DFT results

Formula & Symmetry & Case & measured & Functional & Result \\
\hline
orthorhombic strontium lanthanum indium oxide (SrLaInO$_{4}$) & Pnma & - & - & r2SCAN & density ρ 6.49 g/cc; energy relative to the most stable decomposition products 43 meV per atom; energy of cohesion 5.60 eV atom⁻¹ \\
CuHgInTe3 & C2221 & (010) surface & - & HSE06, as a correction to r2SCAN+rVV10 & ionisation energy (IE) of the most stable crystal face calculated with HSE06 4.92 eV; HSE06 electron affinity 4.10 eV \\
tetragonal cadmium zinc telluride (CdZnTe$_{2}$) & I$\bar{4}$2d & - & - & HSE06 with spin-orbit coupling where it matters, at 300 K & valence-band DOS effective mass m$_{d}$* from HSE06 0.62 m₀ \\
tetragonal Ag$_{2}$CuAsSe$_{4}$ & I$\bar{4}$2m & (213)-oriented surface & - & r2SCAN+rVV10 & surface formation energy 0.4 J/m² \\
triclinic mercury indium molybdenum selenide (Hg$_{7}$In$_{32}$MoSe$_{24}$) & P1 & (010)-oriented surface & - & r2SCAN+rVV10 & surface formation energy 0.4 J/m² \\
rhombohedral nickel(IV) oxide & R$\bar{3}$m & - & - & r2SCAN+U & static dielectric constant κ 12 \\
chalcopyrite AgInS2 & I-42d & - & band gap = 1.9 eV (chalcopyrite, direct, at unspecified low temperature, electroreflectance), band gap = 1.87 eV (chalcopyrite, direct), density = 5 g/cm³ (chalcopyrite, low-temperature form) & HSE06+D3 & calculated E$_{g}$ (direct) 1.56 eV; calculated band gap with SOC 1.55 eV; density ρ 5.02 g/cc; energy relative to the most stable decomposition products -17 meV per atom \\
Zr24P8H & P2 & (201) surface & - & r2SCAN+rVV10 & electron work function 3.6 eV \\
tetragonal beryllium mercury tin antimonide (Be$_{7}$HgSn$_{8}$Sb$_{16}$) & I$\bar{4}$ & - & - & HSEsol & volume per atom 28 Å³ per atom \\
tetragonal Ga$_{4}$GeSb$_{2}$Te & I$\bar{4}$2m & - & - & HSE06 & calculated band gap 0.8 eV \\
orthorhombic YRhAg intermetallic & Cmcm & (130)-oriented surface & - & r2SCAN & surface formation energy 1.1 J/m² \\
monoclinic dipotassium trimolybdate & C2/c & - & - & r2SCAN & formation energy per atom -2.2 eV atom⁻¹ \\